Simulation summary

1. a parallel bilayer of WS2 sliding from AbA BcB to AbA CaC stacking, under a vertical pressure of 2 GPa, sites lettered from the bottom, anions in capitals: LDA (remark: the same calculation in r2SCAN+rVV10 missed its lab check) domain wall (DW) width (shear type, Frenkel-Kontorova estimate) 2.94 nm
2. H-transfer step from adsorbed N(CH$_3$)$_3$ to the Rh(111) surface, N(CH$_3$)$_3$* → CH$_3$N(CH$_2$)CH$_3$* + H*: harmonic transition-state theory on rev-vdW-DF2 (remark: this method missed its lab check on barriers) log10(k$_1$/s⁻¹), forward step, T = 200 °C 6.8, log10(k$_1$/s⁻¹), forward step, T = 300 °C 7.9, log10(k$_1$/s⁻¹), forward step, T = 400 °C 8.6, log10(k$_{rev}$/s⁻¹) at 300 °C, per site at unit coverages 5.6, log10 of the reaction probability per gas-surface collision at 300 °C 0.0